[LAK on r2SCAN geometries] amorphous InGaZnO₄ with a low mass density of 5.53 g cm⁻³, In atom (bonded to 5 O; 3.12 Å from the defect) at interstitial H (charge +1; as a hydroxyl; nearest metals In at 2.6 Å, In at 2.6 Å, Ga at 2.8 Å, Zn at 3.1 Å and In at 3.1 Å) (remark: such values missed their lab check, which had only other elements; a learned potential made the glass; includes a lasting rearrangement of the glass): quadrupole coupling C_Q of ¹¹⁵In = -162 MHz
[LAK on r2SCAN geometries] amorphous mixed oxide of indium, gallium and zinc in the atomic proportions 10:1:1, In atom (bonded to 6 O at 2.03 to 2.64 Å), defect-free, quenched sample 3 (remark: such values missed their lab check, which had only other elements; a learned potential made the glass): quadrupole coupling C_Q of ¹¹⁵In = -272 MHz
[r²SCAN] amorphous In-Ga-Zn oxide (In:Ga:Zn = 5:1:6), In atom (bonded to 5 O and 1 H; to 6 O without the defect; 2.24 Å from the defect) at an O vacancy holding one H (charge -1; as H on metal; the missing O was bonded to 4 In; nearest metals In at 1.7 Å, In at 2.2 Å, In at 2.3 Å, In at 2.6 Å and In at 3.7 Å) (remark: such values missed their lab check, which had only other elements; a learned potential made the glass; it may ionize in a larger cell; metals trap two of the electrons, and in HSE06 such forms are almost never as stable as charge +1): quadrupole coupling C_Q of ¹¹⁵In = -173 MHz, field-gradient asymmetry η = 0.85
[r²SCAN] amorphous mixed oxide of indium, gallium and zinc in the atomic proportions 1:1:4, In atom (bonded to 6 O; 3.90 Å from the defect) at an O vacancy holding one H (charge +1; as H on metal; the missing O was bonded to 1 In and 2 Zn; nearest metals Zn at 1.8 Å, In at 2.0 Å, Zn at 3.0 Å, Zn at 3.1 Å and Ga at 3.1 Å) (remark: such values missed their lab check, which had only other elements; a learned potential made the glass): quadrupole coupling C_Q of ¹¹⁵In = 138 MHz, field-gradient asymmetry η = 0.43
[LAK on r2SCAN geometries] amorphous In-Ga-Zn oxide (In:Ga:Zn = 3:1:2), In atom (bonded to 5 O; 3.84 Å from the defect) at interstitial H (charge -1; as a hydroxyl; nearest metals In at 2.6 Å, In at 2.6 Å, Ga at 2.7 Å, Zn at 2.8 Å and In at 3.1 Å) (remark: such values missed their lab check, which had only other elements; a learned potential made the glass; it may ionize in a larger cell; metals trap two of the electrons, and in HSE06 such forms are almost never as stable as charge +1): quadrupole coupling C_Q of ¹¹⁵In = 114 MHz
[r²SCAN] amorphous mixed oxide of indium, gallium and zinc in the atomic proportions 1:1:2, In atom (bonded to 6 O; 3.83 Å from the defect) at an O vacancy (charge +2; the missing O was bonded to 3 In and 1 Zn; nearest metals In at 2.1 Å, In at 2.2 Å, Zn at 2.4 Å, In at 2.8 Å and Zn at 3.5 Å) (remark: such values missed their lab check, which had only other elements; a learned potential made the glass; includes a lasting rearrangement of the glass): quadrupole coupling C_Q of ¹¹⁵In = 172 MHz, field-gradient asymmetry η = 0.28
[HSE06 on r2SCAN geometries] amorphous mixed oxide of indium, gallium and zinc in the atomic proportions 5:1:3, In atom (bonded to 6 O; 3.76 Å from the defect) at interstitial H (charge -1; as H on metal; nearest metals Zn at 1.7 Å, Zn at 1.8 Å, Zn at 1.9 Å, In at 3.3 Å and In at 3.3 Å) (remark: such values missed their lab check, which had only other elements; a learned potential made the glass; usually not the lowest form at this charge): quadrupole coupling C_Q of ¹¹⁵In = -179 MHz
[r²SCAN] amorphous In-Ga oxide (In:Ga = 1:1), In atom (bonded to 6 O; 2.82 Å from the defect) at interstitial H (charge -1; as a hydroxyl; nearest metals In at 2.6 Å, In at 2.7 Å, Ga at 2.8 Å, In at 2.8 Å and In at 3.0 Å) (remark: such values missed their lab check, which had only other elements; a learned potential made the glass; the structure isn't a minimum in HSE06; metals trap two of the electrons, and in HSE06 such forms are almost never as stable as charge +1; includes a lasting rearrangement of the glass): quadrupole coupling C_Q of ¹¹⁵In = -155 MHz, field-gradient asymmetry η = 0.29
[LAK on r2SCAN geometries] non-crystalline In₂O₃, In atom (neighbours O at 2.12, 2.13, 2.17, 2.19, 2.20 and 2.36 Å; nearest metal In at 3.22 Å; 3.09 Å from the defect) at interstitial H (charge +1; as a hydroxyl; nearest metals In at 2.5 Å, In at 2.6 Å, In at 2.9 Å, In at 3.1 Å and In at 3.3 Å) (remark: such values missed their lab check, which had only other elements; a learned potential made the glass; the structure isn't a minimum in HSE06): quadrupole coupling C_Q of ¹¹⁵In = 176 MHz, field-gradient asymmetry η = 0.28
[LAK on r2SCAN geometries] amorphous mixed oxide of indium, gallium and zinc in the atomic proportions 4:1:1, In atom (bonded to 6 O at 2.11 to 2.30 Å), defect-free, quenched sample 2 (remark: such values missed their lab check, which had only other elements; a learned potential made the glass): quadrupole coupling C_Q of ¹¹⁵In = -141 MHz
[r²SCAN] amorphous In-Ga-Zn oxide (In:Ga:Zn = 2:2:1), In atom (bonded to 4 O; 2.84 Å from the defect) at interstitial H (charge +1; as a hydroxyl; nearest metals Ga at 2.5 Å, Zn at 2.6 Å, In at 2.8 Å, In at 2.8 Å and In at 3.0 Å) (remark: such values missed their lab check, which had only other elements; a learned potential made the glass): quadrupole coupling C_Q of ¹¹⁵In = 221 MHz, field-gradient asymmetry η = 0.42
[LAK on r2SCAN geometries] non-crystalline In-Ga oxide of metal composition In:Ga = 3:1, In atom (bonded to 6 O; 3.34 Å from the defect) at interstitial H (charge -1; as a hydroxyl; nearest metals Ga at 2.4 Å, Ga at 2.5 Å, In at 2.7 Å, Ga at 2.8 Å and In at 3.0 Å) (remark: such values missed their lab check, which had only other elements; a learned potential made the glass; it may ionize in a larger cell; metals trap two of the electrons, and in HSE06 such forms are almost never as stable as charge +1; includes a lasting rearrangement of the glass): quadrupole coupling C_Q of ¹¹⁵In = 248 MHz
[LAK on r2SCAN geometries] amorphous mixed oxide of indium, gallium and zinc in the atomic proportions 4:2:3, In atom (neighbours O at 2.09, 2.11, 2.12, 2.15 and 2.17 Å; nearest metal Zn at 3.07 Å; 3.59 Å from the defect) at interstitial H (charge +1; as a hydroxyl; nearest metals Zn at 2.3 Å, In at 2.6 Å, In at 2.6 Å, Zn at 2.6 Å and In at 3.0 Å) (remark: such values missed their lab check, which had only other elements; a learned potential made the glass; the structure isn't a minimum in HSE06; includes a lasting rearrangement of the glass): quadrupole coupling C_Q of ¹¹⁵In = -193 MHz, field-gradient asymmetry η = 0.73
[HSE06 on r2SCAN geometries] non-crystalline In-Zn oxide of metal composition In:Zn = 2:1, In atom (bonded to 5 O; 2.58 Å from the defect) at an O vacancy (charge +2; the missing O was bonded to 4 In; nearest metals In at 2.0 Å, In at 2.1 Å, In at 2.3 Å, In at 2.6 Å and In at 3.4 Å) (remark: such values missed their lab check, which had only other elements; a learned potential made the glass; the sign means little, as η is near 1): quadrupole coupling C_Q of ¹¹⁵In = -172 MHz
[HSE06 on r2SCAN geometries] amorphous mixed oxide of indium, gallium and zinc in the atomic proportions 1:2:1, In atom (bonded to 5 O; to 6 O without the defect; 2.87 Å from the defect) at an O vacancy (charge +2; the missing O was bonded to 1 In, 1 Ga and 1 Zn; nearest metals Zn at 2.1 Å, Ga at 2.7 Å, In at 2.9 Å, Zn at 3.4 Å and Ga at 3.5 Å) (remark: such values missed their lab check, which had only other elements; a learned potential made the glass; includes a lasting rearrangement of the glass): quadrupole coupling C_Q of ¹¹⁵In = 381 MHz
[LAK on r2SCAN geometries] amorphous In-Ga-Zn oxide (In:Ga:Zn = 2:3:1), In atom (bonded to 6 O at 2.05 to 2.50 Å), defect-free, quenched sample 1 (remark: such values missed their lab check, which had only other elements; a learned potential made the glass): quadrupole coupling C_Q of ¹¹⁵In = 334 MHz
[HSE06 on r2SCAN geometries] amorphous mixed oxide of indium, gallium and zinc in the atomic proportions 2:1:2, In atom (bonded to 6 O; 3.74 Å from the defect) at an O vacancy (charge 0; the missing O was bonded to 2 In and 2 Zn; nearest metals In at 2.0 Å, In at 2.2 Å, Zn at 2.6 Å, Zn at 3.1 Å and In at 3.7 Å) (remark: such values missed their lab check, which had only other elements; a learned potential made the glass; it may ionize in a larger cell; the sign means little, as η is near 1): quadrupole coupling C_Q of ¹¹⁵In = -355 MHz
[LAK on r2SCAN geometries] amorphous mixed oxide of indium, gallium and zinc in the atomic proportions 2:1:1, In atom (bonded to 5 O and 1 H; to 6 O without the defect; 2.01 Å from the defect) at an O vacancy holding one H (charge +1; as H on metal; the missing O was bonded to 1 In and 2 Ga; nearest metals Ga at 1.8 Å, In at 2.0 Å, Ga at 2.7 Å, Zn at 3.2 Å and In at 3.3 Å) (remark: such values missed their lab check, which had only other elements; a learned potential made the glass): quadrupole coupling C_Q of ¹¹⁵In = -320 MHz
[HSE06 on r2SCAN geometries] amorphous In-Ga-Zn oxide (In:Ga:Zn = 3:1:1), In atom (bonded to 6 O; to 7 O without the defect; 3.85 Å from the defect) at an O vacancy (charge +2; the missing O was bonded to 2 In and 1 Ga; nearest metals Ga at 1.9 Å, In at 2.2 Å, In at 2.2 Å, In at 3.4 Å and In at 3.8 Å) (remark: such values missed their lab check, which had only other elements; a learned potential made the glass; includes a lasting rearrangement of the glass): quadrupole coupling C_Q of ¹¹⁵In = -378 MHz